Calculated properties

The reaction O-SiMe2(NMe2)* + O3 → O-SiMe(NMe2)(CH2-OOOH)* (oxidant's insertion; following O-H* + SiMe2(NMe2)2 → O-SiMe2(NMe2)* + HNMe2; the grafted Si is bonded to one O of the surface) on silanol-terminated SiO₂(101) in the α-cristobalite structure, αOH = 4.9 OH/nm² (single silanols only) (surface supercell of 1.63 nm²) was studied in r2SCAN+rVV10, where its interatomic distance of the newly created C-O bond in the reaction product equals 1.44 Å and its interatomic distance of the newly created H-O bond in the reaction product equals 0.97 Å.
Within r2SCAN+rVV10, the reaction hexyne → C6H10* (in which its C bonds to the surface's O; hexyne = 3-hexyne) on monoclinic ZrO₂(-111), hydroxylated (4.5 bridging OH per nm²) (supercell area of 1.33 nm²) is found to have an interatomic distance across the newly formed C–O bond in the relaxed product of 1.41 Å.